DFT results

crystal & symmetry & functional & polycrystalline shear modulus in the Voigt-Reuss-Hill approximation [GPa] & E_VRH [GPa] & ν_H & polycrystalline longitudinal sound velocity [km s⁻¹] & polycrystalline shear wave velocity [km s⁻¹] & elastic Debye temperature θ_D [K] \\
\hline
BaCaZr2O6 & Pmm2 & MACE-MPA-0 (machine-learned potential) & 58.00 & 151.3 & 0.304 & 6.423 & 3.406 & 458.1 \\